Computed values

Q: What does r2SCAN meta-GGA give for Ag3BiPd4 (I4/mmm)?
A: The Pd 4d projected DOS at the Fermi level (states/eV per Pd atom) is 0.26, the Ag 4d projected DOS at the Fermi level (states/eV per Ag atom) is 0.054, the Bi 6s projected DOS at the Fermi level (states/eV per Bi atom) is 0.10 and the Bi 6p projected DOS at the Fermi level (states/eV per Bi atom) is 0.52.

Q: What does r2SCAN meta-GGA give for Fe2Ni (Cmcm)?
A: The Fe 3d projected DOS at the Fermi level (states/eV per Fe atom) is 0.35 and the Ni 3d projected DOS at the Fermi level (states/eV per Ni atom) is 0.23.